hybrid DFT (HSE06) gives charge-compensated La/Ce co-doped polar orthorhombic Hf0.5Zr0.5O2 (Pca2_1) with La on 12.5% and Ce on 6.25% of cation sites and vacancies on 3.12% of O sites (stress-free, Hf13Zr13La4Ce2O62 SQS supercell, one configuration) (remark: not checked against measurements; the polar phase is strongly distorted) a lattice constant a of 5.286 Å, a lattice constant b of 5.171 Å and a lattice constant c of 5.176 Å. DFT (r2SCAN) predicts that polar orthorhombic (Pca21) ZrO2 with Sc on 3.12% of the cation sites and F on 1.56% of the anion sites (stress-free, Zr31ScO63F SQS supercell, one configuration) (remark: not checked against measurements) has a lattice constant a of 5.284 Å, a lattice constant b of 5.070 Å and a lattice constant c of 5.099 Å.